## ZrRuIrAl (space group F4̄3m), (110) face, film thickness 8.8 Å
revTPSS results
remark: doubtful: it includes the strain energy of another functional's geometry
surface energy per unit area: 2.55 J m⁻²

## Ba₂Sr₃Ca₄ (space group C2/m)
vdW-DF3-opt1 results
remark: doubtful: it includes the strain energy of another functional's geometry
enthalpy of formation: 0.04 eV atom⁻¹

## La₆SnBi (space group P4/mmm), neutral La vacancy (next to 4 Bi and 8 La), 32-atom simulation cell, with respect to the elemental phases
r2SCAN results
formation enthalpy: 0.82 eV

## L12 titanium trialuminide (space group Pm3̄m), Ti-site vanadium, 1-in-8 replacement
HSE06 results
substitution energy: 1.00 eV

## TaRuP (space group Pnma), Ru-site Fe, 1-in-8 replacement
OFR2 results
N(E) within ~0.4 eV of E_F: 0.358 states/eV per atom

## SeO2 (space group P212121), In substituting for Se, 1 in 8
rVV10 results
net μ_spin per cell: 0.998 μB
highest spin moment of any atom: 0.187 μB

## Ir₃Rh₃TiAl (space group Fmmm)
HSE06 results
V/N: 13.8 Å3/atom

## half-Heusler TiNiGe, (110) face, film thickness 5.9 Å
r2SCAN results
average nearest-neighbor distance ⟨d_NN⟩: 2.371 Å
geometric slab thickness excluding atomic radii: 3.937 Å
minimum distance between any two atoms: 2.356 Å

## VMnRuCo (space group F4̄3m), (110) face, film thickness 4.1 Å
r2SCAN results
remark: doubtful
N(E) within ~0.2 eV of E_F: 0.837 states/eV per atom
spin polarization around the Fermi energy: -48.13 %
highest spin moment of any atom: 4.083 μB

## ScFe₂SnO₆ (space group R3), neutral Fe-on-Sc antisite defect, calculated in a cell of 40 atoms
r2SCAN results
remark: doubtful: the run may have ended in a false, metastable or unconverged electronic or spin state
N(E) within ~0.4 eV of E_F: 0.383 states/eV per atom
spin polarization around the Fermi energy: -3.87 %
net μ_spin per cell: 3.611 μB
highest spin moment of any atom: 3.938 μB

## CsHSe, (100) film, about 10 Å thick (on the ordered crystal's own axes), with Tl for the outermost Cs
HSE06 results
computed E_g (direct): 2.918 eV

## MgLa2RhO6 (space group P21/c), (010) surface, 11.2 Å film
HSE06 results
magnetization M: 0.10 μ_B/atom

## Mg₃Sc₄Al (space group P4/mmm), neutral Mg vacancy (14-fold site), calculated in a cell of 32 atoms
vdW-DF2 results
N(E) within ~0.4 eV of E_F: 1.083 states/eV per atom

## Hf₄ZrS₄Se₆, Se-site Sb (site 4 of 6) in a sheet, doped with 16.7% antimony
r²SCAN+rVV10 results
workfunction: 5.76 eV

## MgAuZn₂ (space group I4/mmm)
mBEEF results
N(E) within ~0.2 eV of E_F: 0.195 states/eV per atom
Fermi velocity averaged over the Fermi surface: 11.18 10⁵ m/s

## In₂PSb (space group C2), (100) face, film thickness 17.5 Å
PET-OMat-S+D3(BJ) (machine-learned potential) results
surface energy per unit area: 0.61 J m⁻²